Calculations on a neutral As vacancy (site 1 of 2) in Ga2Al2PAs3 [Amm2] (32-atom cell, from the pure elements) with MACE-MPA-0 (machine-learned potential) yield an energy of formation of 3.01 eV.
With PET-OMat-S (machine-learned potential), we obtain for a neutral Ga antisite on the Au site (site 4 of 4) in MgAu₈Ga₂ intermetallic [P1̄, no. 2] (33-atom supercell, referenced to the pure elements) an energy of formation of 0.03 eV.
With SevenNet-0 (machine-learned potential), we obtain for a neutral Cu interstitial defect in KB₂SbO₆ [R3̄, no. 148] (40-atom supercell, referenced to the pure elements) an energy of formation of 2.12 eV.
With vdW-DF2, we obtain for a neutral vacant Ba site (13-fold site) in Ba₄Ni intermetallic [Fdd2, no. 43] (30-atom simulation cell, Ni-rich chemical potentials) (remark: doubtful: it includes the strain energy of another functional's geometry) an energy of formation of 0.93 eV.
With hybrid DFT (HSE06), we obtain for a neutral Al-on-Zn antisite in Y3Zn2Al7 [R-3m] (48-atom cell, from the pure elements) (remark: doubtful: it includes the strain energy of another functional's geometry) an energy of formation of 0.43 eV.
Calculations on a neutral Si antisite on the Ni site (next to 1 Si and 7 V) in V₃CoNi₂Si₃ (vanadium cobalt nickel silicide) [P3m1, no. 156] (36-atom supercell, referenced to the pure elements) with DFT (PBEsol) yield an energy of formation of -1.21 eV.
Calculations on a neutral vacant Pb site (site 2 of 4) in SnPb₄Se₄Te [Cm, no. 8] (30-atom supercell, referenced to the pure elements) with SevenNet-l3i5 (machine-learned potential) yield an energy of formation of 1.07 eV.
With DFT (PBEsol), we obtain for a neutral Sn interstitial in Sc₆Sn₂N (scandium tin nitride) [Fm3̄m, no. 225] (36-atom supercell, referenced to the pure elements) an energy of formation of 2.71 eV.
Calculations on a neutral vacant Pd site in SrMg₄Pd₂ intermetallic [P4₂/mnm, no. 136] (28-atom supercell, referenced to the pure elements) with PET-MAD-S 1.6 (machine-learned potential) yield an energy of formation of 1.92 eV.
Calculations on a neutral Sn vacancy (next to 3 S and 3 Se) in TiSnSSe3 [P3m1] (36-atom cell, from the pure elements) with HSE06+D3(BJ) (remark: doubtful: it includes the strain energy of another functional's geometry) yield an energy of formation of 2.30 eV.
With r2SCAN+rVV10, we obtain for a neutral Ge vacancy in SnGeO4 [C2/m] (36-atom cell, from the pure elements) (remark: doubtful: it includes the strain energy of another functional's geometry) an energy of formation of 11.59 eV.
Calculations on a neutral Al vacancy (3-fold site) in Ba5Al5Si [P-6m2] (44-atom cell, from the pure elements) with r2SCAN+D4+SOC yield an energy of formation of 1.22 eV.